Calculated properties

When a surface O atom (bonded to H and Hf, and to Si of the adsorbate; 0.2 Å above the adsorbate-free surface's top heavy atom) beside intact adsorbed SiH2 on hydroxylated monoclinic HfO2(-111) surface (2.3 terminal OH/nm², 2.3 bridging OH/nm²) (coverage 0.76 per nm²) is calculated with r²SCAN on r²SCAN+rVV10 geometries, the ground-state Bader charge of O is -1.46 e and the q_Bader(O) with the core hole (hole charge included) is -0.90 e.
We ran r²SCAN on HSE06 geometries on B on Ga's site next to Mg on Ga's site in wurtzite GaN (space group P63mc) (charge 0, spin 1/2, about C1 symmetry) and found that its total spin population on the B atoms is 0.00 electrons, its total spin population on the Ga atoms is -0.02 electrons, its total spin population on the Mg atoms is 0.00 electrons and its total spin population on the N atoms is 1.02 electrons.
We ran r²SCAN with semicore states on a Zn atom (bonded to 4 O at 1.91 to 2.03 Å) in amorphous ternary oxide containing indium and zinc in a mole ratio of 1 to 2 (defect-free, quenched sample 3) (remark: such values missed their lab check; a learned potential made the glass) and found that its nuclear quadrupole coupling constant C_Q of ⁶⁷Zn is 20.4 MHz.
We ran DD-RSH-CAM on a hydrogen interstitial defect in trigonal Te (space group P3121) (remark: this method missed its lab check) and found that its minimum stable charge state is 0.00 e.
We ran r²SCAN+rVV10 on germanium (100)-(2×1) with a single hydrogen on each dimer atom, after 0.8 H per nm² are replaced by chlorine (1.28 nm² cell) and found that its mean QTAIM (Bader) atomic charge of added Cl bonded to 1 Ge is -0.57 e and its d(Cl-Ge), mean for added Cl bonded to 1 Ge is 2.191 angstrom.
When Pd at the Σ11 (113)[1-10] symmetric tilt grain boundary in fcc Ir (substituting on the most compressed Ir site, one solute atom per 0.86 nm²) is calculated with r²SCAN (remark: this method missed its lab check), the E_seg relative to a substitutional site in bulk Ir (negative if bound) is -0.02 eV.
We ran r²SCAN on HSE06 geometries on B on N's site in h-BN (space group P63/mmc) (at the measured lattice, charge +1, spin 1/2, about C1 symmetry, nucleus: B with 2 N at 1.41 to 1.44 Å and 1 B at 1.83 Å, 1.83 Å from the atom with the most spin) (remark: the state is in doubt; in a test radical the isotropic part was over 25% off the all-electron value) and found that its isotropic hyperfine parameter a for ¹¹B is 125 MHz and its axial part b of the boron-11 hyperfine tensor (where A∥ = a + 2b) is 17.1 MHz.
We ran HSE06 on r²SCAN geometries on an In atom (bonded to 6 O; 3.11 Å from the defect) at interstitial H (charge -1; as a hydroxyl; nearest metals Ga at 2.4 Å, In at 2.7 Å, Ga at 2.8 Å, Ga at 3.0 Å and Ga at 3.0 Å) in a-InGaZnO (In:Ga:Zn = 3:2:1) (remark: such values missed their lab check, which had only other elements; a learned potential made the glass; metals trap two of the electrons, and in HSE06 such forms are almost never as stable as charge +1) and found that its ¹¹⁵In NQCC (C_Q) is 234 MHz.
We ran r²SCAN+rVV10 on the band of the symmetric C-H stretch of CH3 bonded to Al (one mode per cell) at the reacting site after the step AlMe2(OiPr) → AlMe(OiPr)* + Me* on bare (0001)-oriented Ru (1.0 nm² cell) (remark: the product may have lower forms) and found that its bond length averaged over the stretching bonds is 1.095 angstrom and its bond-projected interatomic force constant in Cartesian coordinates is 29.8 eV/Å².
When vacancy-mediated calcium diffusion in NiAl (space group Pm-3m) (starting from Ca on Ni's site and a vacancy of Ni, whose lowest pair has Ca moved to Al's site) is calculated with optB86b-vdW on r²SCAN geometries (remark: not checked against measurements; an upper bound; activation energies built on it missed their lab check), the 3D migration barrier is 2.52 eV and the energy of the highest solute–vacancy exchange transition state above the lowest-energy solute–vacancy pair is 0.63 eV.
When C interstitial near the interface of SiO2 on the (0001) and (000-1) faces of 4H-SiC, model 3 (0.6 Å into the amorphous SiO2 from interface 2, the C face, (000-1), of 4H-SiC against SiO2, bonded to 1 C + 1 O at charge +2, bonded to 1 C + 1 H + 1 O + 1 Si at charge -2) is calculated with r²SCAN (remark: one site in one model; one charge is only metastable; includes a wider rearrangement of the stack; the defect moves or rebonds away from this site; the same calculation in HSE06 missed its lab check), the E_t − E_v (0/-1), 4H-SiC is 2.89 eV, the E_t − E_v (0/-2), 4H-SiC is 2.81 eV and the E_t − E_v (-1/-2), 4H-SiC is 2.73 eV.
We ran r²SCAN on decohesion at a (100) layer of calcium atoms substituting for molybdenum in Mo (space group Im-3m) (2.52 Ca per nm² or 1 per 4 primitive cells of the plane, neutral cell, cut between atomic planes 1.58 Å apart) (remark: this method missed its lab check; r2SCAN probably overstates the clean faces' magnetism) and found that its segregation energy per Ca atom from the bulk to the relaxed fracture surface (negative for an embrittler) is -4.58 eV and its relative change in relaxed cleavage energy compared with the pristine crystal is -27.1 %.
When an O atom (bonded to 2 In and 2 Zn; to 1 In and 2 Zn without the defect; 2.96 Å from the defect) at an O vacancy holding one H (charge -1; as H on metal; the missing O was bonded to 1 In and 3 Zn; nearest metals In at 1.6 Å, Zn at 2.0 Å, Zn at 2.0 Å, Zn at 2.2 Å and Zn at 3.1 Å) in a-InGaZnO (In:Ga:Zn = 2:1:3) is calculated with r²SCAN (remark: such values missed their lab check; a learned potential made the glass; it may ionize in a larger cell; metals trap two of the electrons, and in HSE06 such forms are almost never as stable as charge +1), the ¹⁷O quadrupole coupling constant (C_Q) is 4.51 MHz and the η_Q is 0.66.
When the gas-phase protolysis Al(C2H5)Cl2 + HCl → AlCl3 + C2H6 is calculated with CCSD(T)//ωB97X-D3(BJ) (remark: the same calculation in ωB97M-V missed its lab check on activation energies), the activation enthalpy ΔH‡ at 298 K for the singlet pathway from isolated reactants is 14.5 kJ/mol.
When intact adsorbed GaEt3 on TaN(100) (cubic, clean, distorted) (coverage 0.65 per nm²) is calculated with r²SCAN on r²SCAN+rVV10 geometries (remark: the thin slab distorts; the surface is metastable, as it has a lower form), the Φ_(surface+adsorbate) is 3.12 eV.
We ran RPBE on r²SCAN geometries on Ge migration by the vacancy mechanism in RhAl (space group Pm-3m) (on Rh's site, paired with a vacancy of Rh) (remark: not checked against measurements; an upper bound; activation energies built on it missed their lab check) and found that its 3D migration barrier is 3.03 eV and its energy of the highest solute–vacancy exchange transition state above the lowest-energy solute–vacancy pair is 0.92 eV.